r²SCAN+rVV10 run on CaMnO3(010)/Ba4As2O(001) junction finished: work of separation = 1.56 J/m², shortest distance across = 2.47 Å, interface dipole = 2.75 eV
r²SCAN+rVV10 run on Pbam PbZrO3(100) on P4/nmm LaCuOSe(102) finished: work of separation = 1.19 J/m², shortest distance across = 2.13 Å, interface dipole = -0.0697 eV
r²SCAN+rVV10 run on HfMo2(111)/Ru(0001) junction finished: work of separation = 5.54 J/m², shortest distance across = 2.63 Å, contact potential = -0.445 eV
r²SCAN+rVV10 run on PtSe2(0001)/La2BiO2(101) junction, coincidence cell 2 finished: work of separation = 0.809 J/m², shortest distance across = 2.97 Å, contact potential = 3.08 eV
r²SCAN+rVV10 run on VRh3(100)/SiGe(110) junction, coincidence cell 2 (remark: this method failed a lab check: work of separation) finished: work of separation = 4.31 J/m²
r²SCAN+rVV10 run on TiS3(001)/InP(110) junction finished: work of separation = 0.288 J/m², shortest distance across = 3.33 Å, interface dipole = -0.0753 eV
r²SCAN+rVV10 run on Sr(0001)/Cu3Sn(001) junction, coincidence cell 3 finished: work of separation = 1.87 J/m², shortest distance across = 3.12 Å, contact potential = -1.78 eV
r²SCAN+rVV10 run on Mn2Au(001)/NaScO2(10-14) junction (remark: this method failed a lab check: work of separation) finished: work of separation = 1.61 J/m²
r²SCAN+rVV10 run on ThN(100)/ScS(100) junction finished: work of separation = 2.36 J/m², shortest distance across = 2.23 Å, contact potential = -0.383 eV
r²SCAN+rVV10 run on VTc(111)/SrPd2(111) junction finished: work of separation = 2.56 J/m², shortest distance across = 2.46 Å, contact potential = 1.07 eV
r²SCAN+rVV10 run on ZnGa2O4(110)/MgAl2O4(110) junction finished: work of separation = 4.48 J/m², shortest distance across = 1.91 Å, interface dipole = 0.865 eV
r²SCAN+rVV10 run on AlGaN2(010) [wurtzite (10-10)]/SrIn2O4(001) junction finished: work of separation = 1.79 J/m², shortest distance across = 1.88 Å, interface dipole = 0.930 eV
r²SCAN+rVV10 run on WS2(0001)/Ca2V2O7(001) junction finished: work of separation = 0.342 J/m², shortest distance across = 2.80 Å, interface dipole = -0.135 eV
r²SCAN+rVV10 run on CoGa3(001)/cubic CdSe(100) junction (remark: this method failed a lab check: work of separation) finished: work of separation = 1.85 J/m²
r²SCAN+rVV10 run on YPd3(110)/Cu(110) junction, coincidence cell 4 finished: work of separation = 3.23 J/m², shortest distance across = 2.41 Å, contact potential = -0.0703 eV
r²SCAN+rVV10 run on GeSe(100)/rhombohedral Al2O3(01-12) junction finished: work of separation = 0.464 J/m², shortest distance across = 2.72 Å, interface dipole = 0.199 eV